Formula & Case & Method & Remark & Quadrupole coupling C_Q of ⁷¹Ga [MHz] \\
\hline
amorphous 1:4:1 indium-gallium-zinc oxide & Ga atom (bonded to 4 O; 2.82 Å from the defect) at an O vacancy holding two H (charge 0; as two H on metals; the missing O was bonded to 2 Ga and 1 Zn; nearest metals Ga at 1.8 Å, Ga at 2.4 Å, Zn at 2.6 Å, Ga at 3.0 Å and Ga at 3.6 Å) & HSE06 on r²SCAN geometries & such values missed their lab check; a learned potential made the glass; includes a lasting rearrangement of the glass & -17.1 \\
glassy Ga$_{2}$O$_{3}$ & Ga atom (bonded to 5 O at 1.87 to 2.34 Å), defect-free quenched configuration #5 & LAK on r²SCAN geometries & such values missed their lab check; a learned potential made the glass & 14.4 \\
amorphous 1:3:2 indium-gallium-zinc oxide & Ga atom (bonded to 4 O; 3.78 Å from the defect) at interstitial H (charge +1; as a hydroxyl; nearest metals Ga at 2.3 Å, Zn at 2.4 Å, Zn at 2.4 Å, Ga at 2.7 Å and Zn at 2.7 Å) & LAK on r²SCAN geometries & such values missed their lab check; a learned potential made the glass & 13.1 \\
amorphous Ga-Zn oxide (Ga:Zn = 5:1) & Ga atom (bonded to 4 O; 3.74 Å from the defect) at interstitial H (charge -1; as H on metal; nearest metals Zn at 1.7 Å, Ga at 1.7 Å, Zn at 2.8 Å, Ga at 3.1 Å and Ga at 3.1 Å) & HSE06 on r²SCAN geometries & such values missed their lab check; a learned potential made the glass; usually not the lowest form at this charge & 10.3 \\